Simulation summary

Calculations on RhCl(CO)2 + PH3 → Rh(PH2)(CO)2 + HCl (gas-phase protonolysis) with ωB97X-D3(BJ) yield a reacting Rh-Cl bond length in reactant 1 of 2.24 Å, a BO_Mayer(Rh–Cl) of the reacting bond in reactant 1 of 0.84, a Hirshfeld atomic charge on rhodium in reactant 1 of 0.27 e, a bond distance d(H–P) (reactant 2, reacting bond) of 1.42 Å and a Mayer's bond order for the reacting hydrogen-phosphorus bond in the second-listed reactant of 0.98.